With PBEsol, we obtain for NbLi3O4 [I4/mmm, No. 139] (pressure: 6 GPa) (remark: without LO-TO splitting) a maximum zone-center phonon frequency (no LO-TO splitting) of 699 1/cm.
Calculations on ordered In0.8Al0.2Sb [I-4, No. 82] with r2SCAN yield a mean atomic volume of 33.9 Å^3/atom.
Calculations on Ag2LuLiP2 [P-3m1, No. 164] with LDA (remark: doubtful: the gap is so narrow that the bands may be crossed or inverted) yield a theoretical lowest direct band-gap energy E_dir of 0.320 eV.
Calculations on Zn3La2Sr [P4/mmm, No. 123] with PET-MAD-S 1.6 (machine-learned potential) yield a stiffness matrix element C44 of 22.24 GPa, a Hill-averaged Poisson ratio of 0.297, a v_L (polycrystal) of 3.284 km/s, a transverse elastic wave velocity in the polycrystal of 1.765 km/s and a Debye temperature derived from elastic moduli of 194.9 K.
With evGW0@r²SCAN, we obtain for ordered Hf0.5Zr0.5RhP [R3m, No. 160] a theoretical lowest direct band-gap energy E_dir of 1.677 eV.
Calculations on ScSr2SbO6 [I4/m, No. 87] (+1.6% (110) biaxial strain) with r2SCAN yield a strain energy of 6.915 meV per atom and an average in-plane stress (σ_xx + σ_yy)/2 (tensile > 0) of 5.155 GPa.
Calculations on In3NPAs [P3m1] (at 4 GPa) with rMS-RPBEl yield an electronic DOS in a window of about ±0.2 eV centered on the Fermi energy of 0.108 states/eV per atom.
Calculations on LiAuNb [Cmme, No. 67] (at the lattice parameters of NbAuAg) with LDA yield an electronic DOS in a window of about ±0.2 eV centered on the Fermi energy of 0.481 states/eV per atom.